Calculated properties

PdCo2CuTe6 [P-31m, No. 162], (0001) face, sites: 1 | RPA, on RPBE's structures | CH3 adsorption energy E_ads calculated within the random-phase approximation (RPA): 0.84 eV
Rh2ScSb [I4/mmm, No. 139] | DFT (r2SCAN) | G: 65 GPa | Young's modulus (Y): 172 GPa
La2Hg5Ga3 [Cmmm] | DFT (r2SCAN) | G: 11 GPa | Young's modulus (Y): 30 GPa
Be4Ba4Ge19 [R3c, No. 161] | DFT (r2SCAN) | enthalpy of formation: -0.27 eV/atom
Zn2MgTe3 [Cc, No. 9], (13-3) face | DFT (r2SCAN) | E_surf: 0.33 J m⁻²
NdCu16Zn7AlGe7S32 [Cm] | B3LYP | enthalpy of formation: -0.67 eV/atom
Au2CuZr6 [P-62m, No. 189] | DFT (r2SCAN) | G: 26 GPa | Young's modulus (Y): 73 GPa
AlGaO3 [Pna2_1, No. 33] | r²SCAN+rVV10 | B_0: 214 GPa